Calculated properties

At the HSE12s level, Mn_Cr in tetragonal CrPt2Pd [P4/mmm, tetragonal] (1 in 8) (remark: doubtful) shows a net spin moment of the cell of 23.87 μB.
At the r2SCAN+D3(BJ) level, monoclinic YInI6 [C2, monoclinic] shows a calculated band gap of 1.90 eV.
At the GGA-PBEsol level, HfNbC [Cm] shows a density of states within about 0.4 eV of the Fermi level of 0.677 states/eV per atom and a highest zone-centre vibration of the computed cell of 644.1 cm⁻¹.
At the r²SCAN level, neutral Va_Te in a sheet of ZrSeTe (36-atom cell, from the pure elements) shows a formation energy of 2.27 eV.
According to SevenNet-l3i5 (machine-learned potential), neutral Va_Al in cubic ordered Zr3In0.5Al0.5 [Pm-3, cubic] (32-atom cell, from the pure elements) has a formation energy of 2.83 eV.
At the GGA-PBEsol level, Pb_Sn (next to 10 Nb and 2 Ta) in orthorhombic Ta2Nb10Sn3As [Pmmm, orthorhombic] (1 in 6) shows a density of states within about 0.4 eV of the Fermi level of 0.988 states/eV per atom.
According to rev-vdW-DF2, rhombohedral ordered InAs0.2Sb0.8(11-20) surface [R-3m, rhombohedral] (6.3 Å film) (remark: doubtful) has a density of states within about 0.2 eV of the Fermi level of 0.413 states/eV per atom.
According to GGA-PBEsol, neutral Pd_i in tetragonal SrPd2InSi [P4/nmm, tetragonal] (30-atom cell) has a density of states within about 0.4 eV of the Fermi level of 0.500 states/eV per atom.
At the LAK level, monoclinic Ba2PtPd(010) surface [P2_1/m, monoclinic] (4.6 Å film) (remark: doubtful: it includes the strain energy of another functional's geometry) shows a surface energy of 0.41 J/m².
At the HSE level, Mg2Nb2O7 [C2/m] shows a lattice constant a of 6.561 Å, a lattice constant b of 8.766 Å, a lattice constant c of 5.272 Å, a density of 3.881 g/cm³, a mean distance to the nearest neighbour of 1.879 Å and a β of the conventional cell of 102.1 °.
At the GGA-PBEsol level, tetragonal Ba2Ga3Al4Si [P-4m2, tetragonal] (remark: doubtful) shows a density of states within about 0.4 eV of the Fermi level of 0.241 states/eV per atom.
At the rSCAN level, TiSe5 [Cmcm] (remark: doubtful: it includes the strain energy of another functional's geometry) shows a formation energy of -0.64 eV per atom.
At the GGA-PBEsol level, Mg6Nb4O15F [Cm] shows a calculated widest gap near the Fermi level of 3.293 eV and a calculated gap between filled and empty levels of 0.606 eV.
At the GGA-PBEsol level, monoclinic YSc2WHf3N8 [C2/m, monoclinic] shows a formation energy of -1.71 eV per atom.
At the DFT-LDA level, tetragonal Cs2PtF4Cl2 [I4/mmm, tetragonal] (remark: doubtful: it includes the strain energy of another functional's geometry) shows a formation energy of -2.05 eV per atom.
At the r²SCAN level, orthorhombic Mn2Fe2CoPd2Ni [Fmmm, orthorhombic] shows a density of states within about 0.4 eV of the Fermi level of 0.642 states/eV per atom, a spin polarisation near the Fermi level of -54.42 % and a largest spin moment on one atom of 3.742 μB.